[r2SCAN+rVV10] bare β-Ga2O3(010), etch step *GaBr2 + HBr(g) → *GaBr2-Br + H (on 1 O) (HBr splitting its H-Br bond; once the site has reacted with 2 HBr), 1.37 nm² cell (remark: the surface is metastable, as it has a lower form): zero-point energy term in the adsorption energy of the pre-reaction complex = 0.04 eV
[r2SCAN] monoclinic hafnium oxide, Nb_Hf–Oᵢ pair, charge -1 (remark: such values missed their lab check): initial-state shift in O 1s core-electron binding energy (ΔCEBE) from its perfect-crystal value, for a single atom 3.1 Å from the defect center = -0.12 eV, initial-state O 1s core-level binding-energy shift relative to the perfect crystal (single atom 3.2 Å from the defect center, lower value of the 2 inequivalent sites at that distance) = -0.35 eV, O 1s BE(defective) − BE(pristine), initial state only, 2-atom mean for the higher-valued of 2 kinds of site at 3.2 Å from the defect centre = -0.25 eV, initial-state shift in O 1s core-electron binding energy (ΔCEBE) from its perfect-crystal value, for a single atom 3.3 Å from the defect center = -0.25 eV, initial-state O 1s core-level binding-energy shift relative to the perfect crystal (single atom 3.5 Å from the defect center, lower value of the 2 inequivalent sites at that distance) = -0.36 eV, initial-state O 1s core-level shift (CLS, binding-energy scale) from pristine bulk for one atom in the shell 3.5 Å from the defect center, higher in value of the shell's 2 site classes = -0.12 eV